Simulation summary

Crystal	System	Theory	Remark	(+1/0) charge transition level above the VBM of monoclinic ZrO$_{2}$ [eV]
O vacancy near the monoclinic-ZrO$_{2}$(001)/amorphous-SiO$_{2}$ interface	d = 1.8 Å from interface 2 into the monoclinic ZrO$_{2}$ layer, site with 3 Zr nearest neighbours	r2SCAN meta-GGA	one site in one model; the same calculation in HSE06 missed its lab check	3.46